- Al10Ru2Mg in Cmcm, orthorhombic: r²SCAN magnitude of C_Q(Ru) 23.2 MHz, highest pure quadrupole resonance frequency of ruthenium 6.51 MHz